crystal	system	theory	remark	log10 rate constant (cm3 molecule-1 s-1, 100 °C, high-P limit)	log10 rate constant (cm3 molecule-1 s-1, 200 °C, high-P limit)	log10 rate constant (cm3 molecule-1 s-1, 300 °C, high-P limit)	log10 rate constant (cm3 molecule-1 s-1, 400 °C, high-P limit)
silyl-transfer reaction MoCl₄ + SiH₄ → Mo(SiH₃)Cl₃ + HCl in the gas phase	-	transition-state theory with Eckart tunneling on ωB97M-V//ωB97X-D3(BJ)	not checked against measurements	-32.1	-27.9	-25.1	-23.1
H + SiF₄ → HF + SiF₃ (abstraction, gas phase)	-	transition-state theory with Eckart tunneling on PBE0-D3(BJ)//ωB97X-D3(BJ)	-	-33.2	-28.2	-24.9	-22.6
the gas-phase reaction RuCp2 + Si(NH2)4 → Ru(NHSi(NH2)3)Cp + CpH	second reactant: a molecular model of an amino group; surface modeled: silicon nitride	transition-state theory with Eckart tunneling on PW6B95-D3(BJ)//ωB97X-D3(BJ)	not checked against measurements; another of the model's groups binds in the highest saddle, which may lie too low	-42.9	-36.9	-33.0	-30.2
gas-phase reaction Al(CH3CH(CH3)O)(CH3)2 + Si(NH2)4 → Al(CH3CH(CH3)O)(CH3)(NH2) + Si(CH3)(NH2)3	second reactant: a molecular model of an amino group; surface modeled: silicon nitride	transition-state theory with Eckart tunneling on r2SCAN-D4//ωB97X-D3(BJ)	not checked against measurements; the pair has a much lower bound form, so the molecule may stay on the site instead; another of the model's groups binds in the highest saddle, which may lie too low	-22.0	-21.1	-20.4	-20.0
gas-phase protolysis IrCp(CO)2 + HCOOH → Ir(HCOO)(CO)2 + CpH	-	transition-state theory with Eckart tunneling on PBE0-D3(BJ)//ωB97X-D3(BJ)	the same calculation in ωB97M-V missed its lab check on rates; part of the path wasn't followed, so the barrier may be higher	-26.5	-24.1	-22.5	-21.3
homogeneous gas reaction in which PtCl₂(CO)₂ and Al(CH₃)₃ swap ligands to yield Pt(CH₃)Cl(CO)₂ and Al(CH₃)₂Cl	-	transition-state theory with Eckart tunneling on PW6B95-D3(BJ)//ωB97X-D3(BJ)	not checked against measurements; overstated, as the saddle lies below the reactants	-15.3	-15.3	-15.2	-15.2
gas-phase reaction Mo(CO)5 + Si(OH)(NH2)3 → MoH(OSi(NH2)3)(CO)5	second reactant: a molecular model of a silanol on nitride; surface modeled: silicon nitride	transition-state theory with Eckart tunneling on PBE0-D3(BJ)//ωB97X-D3(BJ)	not checked against measurements; the pair has a much lower bound form, so the molecule may stay on the site instead	-27.0	-24.6	-23.0	-21.9
gas-phase silylation Al(CH3CH(CH3)O)(CH3)2 + SiH4 → Al(SiH3)(CH3)2 + CH3CH(CH3)OH	-	transition-state theory with Eckart tunneling on ωB97M-V//ωB97X-D3(BJ)	not checked against measurements	-31.7	-27.8	-25.2	-23.4
homogeneous gas reaction in which SiCl₄ and BH₃ swap ligands to yield SiHCl₃ and BH₂Cl	-	transition-state theory with Eckart tunneling on ωB97M-V//ωB97X-D3(BJ)	not checked against measurements	-21.9	-20.0	-18.7	-17.8
the gas-phase protolysis RhCp(CO)2 + HCOOH → Rh(HCOO)(CO)2 + CpH	-	transition-state theory with Eckart tunneling on ωB97M-V//ωB97X-D3(BJ)	this method missed its lab check on rates; part of the path wasn't followed, so the barrier may be higher	-28.3	-25.6	-23.8	-22.5
gas-phase oxygen transfer CoCp(CO) + N2O → CoOCp(CO) + N2	-	transition-state theory with Eckart tunneling on ωB97M-V//ωB97X-D3(BJ)	this method missed its lab check on rates; part of the path wasn't followed, so the barrier may be higher	-25.9	-23.3	-21.6	-20.4
gas-phase oxidative addition Ru(chd)(CO)2 + H2 → RuH2(chd)(CO)2	chd: 1,3-cyclohexadiene	transition-state theory with Eckart tunneling on r2SCAN-D4//ωB97X-D3(BJ)	the same calculation in ωB97M-V missed its lab check on rates; in ωB97M-V at 300 °C it's limited by collisions, so only an upper bound; a lower saddle may exist; overstated, as the saddle lies below the reactants; may be far slower at low pressure	-8.8	-8.8	-9.0	-9.3